Computed values

Q: What does HSE06@PBE give for HfSi2N4 (Pm)?
A: The calculated band gap is 3.55 eV.

Task: estimate the PW91 result for the rhombohedral Mo1 W6(11-20) surface (R-3, #148) (11.9 Å slab).
Answer: work function 4.02 eV

Q: What does DFT (PBEsol) give for a (10-10) film of ZrN (about 8 Å thick)?
A: The density of states within about 0.2 eV of the Fermi level is 0.379 states/eV per atom.

Q: What does DFT (PBEsol) give for Ga7Al7Sb2As12 (R3) (far pair)?
A: The lattice constant a is 10.76 Å, the lattice constant c is 19.92 Å and the shortest distance between the two Sb atoms is 7.034 Å.

Q: What does DFT (PBEsol) give for the trigonal Al1 In2 Sb3(11-20) surface (P3m1, #156) (9.1 Å slab)?
A: The surface energy is 0.47 J/m2.

Task: estimate the PBE+D3(BJ) result for In3GaTeSe3 (P3m1).
Answer: lattice constant a 4.047 Å and lattice constant c 16.62 Å

Task: estimate the MACE-MPA-0 (machine-learned potential) result for Hf_Zr in hexagonal B4 Ta1 Zr1 (P6/mmm, #191) (sublattice concentration 1/4).
Answer: substitution energy -0.07 eV

Task: estimate the rSCAN result for neutral Vac_Ge (site 1 of 2) in triclinic Ge2 Hf1 N8 Si2 Sn1 (P1, #1) (periodic cell with 28 atoms).
Answer: net spin moment of the cell 2 μB and largest spin moment on one atom 0.513 μB

Q: What does PET-MAD-S 1.6 (machine-learned potential) give for the orthorhombic Ge2 Si3 Sn1(100) surface (Imm2, #44) (4.0-Å-thick slab passivated with hydrogen)?
A: The surface energy relative to the bulk and H2 molecules is 0.326 J/m².

Task: estimate the WC result for the trigonal C1 Mo1 W1(11-20) surface (P3m1, #156) (4.6 Å slab) (remark: doubtful: it includes the strain energy of another functional's geometry).
Answer: surface energy 3.57 J/m2

Q: What does DFT (PBEsol) give for the tetragonal C1 Mn1 V1(100) surface (I-4m2, #119) (5.9 Å slab) (remark: doubtful)?
A: The work function is 4.63 eV.

Q: What does PET-OMAD-S+D3(BJ) (machine-learned potential) give for the (10-10) surface of AlGaN2 (R-3m) (5.1 Å film)?
A: The surface energy is 3.02 J/m2.

Task: estimate the optB88-vdW result for a neutral Ni-on-Al antisite in NiCuAl (P3m1) (27-atom cell, from the pure elements) (remark: doubtful: it includes the strain energy of another functional's geometry).
Answer: formation energy -0.61 eV

Task: estimate the r2SCAN+D3(BJ) result for 3R-NbS2 (R3m).
Answer: lattice constant a 3.330 Å and lattice constant c 18.15 Å
In the lab, NbS2 (R3m) shows a = 3.34, c = 17.86 Å.

Q: What does DFT (PBEsol) give for orthorhombic Hg1 Mg2 Se1 Te2 (Imm2, #44)?
A: The volume is 31.5 Å³/atom.

Task: estimate the PET-MAD-S 1.6 (machine-learned potential) result for the trigonal C1 N1 Ti1 W1(11-20) surface (P3m1, #156) (4.3 Å slab).
Answer: surface energy 3.46 J/m2